When the ligand transfer F* + AlCl2(CH3) → Cl* + AlFCl(CH3), which hands Cl to a top Si atom (originally bonded to 3 O and 1 F) on α-cristobalite SiO2(101) with an F coverage of 4.9 nm⁻² (1.63 nm² cell) is calculated with ωB97M-V//r²SCAN+rVV10 (remark: not checked against measurements), the adsorption energy E_ads prior to reaction, with negative values for exothermic adsorption is -0.68 eV, the E_rxn, isolated reactants to isolated products is 0.26 eV, the energy of reaction from the isolated reactants to the adsorbed products, without desorption is -0.06 eV and the E_des(product) is 0.32 eV. We ran r²SCAN+rVV10 on the etch step *In + *OH + HBr(g) → *In-Br + H2O(g) (HBr turning OH into H2O, with its Br going to In; once the site has reacted with 1 HBr) on amorphous InGaZnO4 with an unpassivated surface (1.16 nm² cell) (remark: not checked against measurements; one patch of a glass that a learned potential made; other bonds change too; the reference surface relaxed to a lower form) and found that its E_rxn, isolated reactants to isolated products is -0.31 eV, its energy of reaction from the isolated reactants to the adsorbed products, without desorption is -1.62 eV and its E_des(product) is 1.31 eV.